When CH3CHNCH3 adsorbed on Ru(10-11) is calculated with detailed balance with unit sticking on rev-vdW-DF2 (remark: this method missed its lab check on binding energies), the log10 of the desorption rate constant in s⁻¹ (200 °C) is -5.7, the log10 of the desorption rate constant in s⁻¹ (300 °C) is -1.5 and the log10 of the desorption rate constant in s⁻¹ (400 °C) is 1.5. When the CO2 adsorbate on a Mo/Si-terminated (110) slab of tetragonal MoSi2 is calculated with detailed balance with unit sticking on rev-vdW-DF2 (remark: this method missed its lab check on binding energies), the log10 of the desorption rate constant in s⁻¹ (200 °C) is 6.8, the log10 of the desorption rate constant in s⁻¹ (300 °C) is 8.5 and the log10 of the desorption rate constant in s⁻¹ (400 °C) is 9.7. We ran detailed balance with unit sticking on RPBE//rev-vdW-DF2 on Mo(110) with adsorbed MoOI3 (remark: the same calculation in rev-vdW-DF2 missed its lab check on binding energies; some starts fell apart, so it may be short-lived) and found that its log10 of the desorption rate constant in s⁻¹ (200 °C) is -28.7, its log10 of the desorption rate constant in s⁻¹ (300 °C) is -20.4 and its log10 of the desorption rate constant in s⁻¹ (400 °C) is -14.5.